## tetragonal FrLaNb$_{2}$O$_{7}$ (space group P4/mmm)
r²SCAN results
number of electrons in occupied 5d states per La atom: 1.1
occupied La 5d band center relative to the valence band maximum: -2.74 eV
number of electrons in occupied 4f states per La atom: 0.2
occupied La 4f band center relative to the valence band maximum: -1.65 eV
number of electrons in occupied 4d states per Nb atom: 2.5
occupied Nb 4d band center relative to the valence band maximum: -3.77 eV

## monoclinic RbAg$_{2}$PSe$_{3}$S (space group Cm)
HSE results
calculated E$_{g}$^dir: 2.14 eV
calculated band-gap energy (incl. SOC): 1.62 eV